DFT results

initially clean buckled-dimer Si(100)-p(2×2) with 13.5 F atoms added per nm², one impact of a neutral 75 eV Ar atom, normal incidence, aimed at a point 0.1 Å from the middle of the widest gap between the top atoms, trajectory passing 1.44 Å from F 0.5 Å below the top and 0.89 Å from Si 3.5 Å below the top, slab at 0 K, depth measured down from the host's highest atom, negative above it by r2SCAN molecular dynamics (remark: one trajectory, not a mean) => projectile kinetic energy Ek at time 21.5 fs 65.69 eV, projectile kinetic energy Ek at time 25.1 fs 62.68 eV, projectile kinetic energy Ek at time 32 fs 19.44 eV, projectile kinetic energy Ek at time 49.4 fs 3.48 eV, projectile kinetic energy Ek at time 166.3 fs 0.94 eV, projectile kinetic energy Ek at time 343.3 fs 0.12 eV